Computed values

We ran HSE06 (relaxed in HSE06) on O interstitial defect in amorphous InGaZnO4, cooling rate = 270 K/ps (at a site where it rests at charge 0 as a peroxide ion, with O bonded to Zn at 1.94 Å, Zn at 1.98 Å, and O bonded to Zn at 1.93 Å, In at 2.15 Å) (remark: a learned potential made the glass; not checked against measurements, and a related check on crystals missed; one site in one model) and found that its transition level below conduction band (0/-1) is 0.69 eV, its transition level below conduction band (-1/-2) is 0.77 eV, its transition level above valence band (0/-2) is 1.70 eV, its transition level above valence band (0/-1) is 1.74 eV and its transition level above valence band (-1/-2) is 1.66 eV.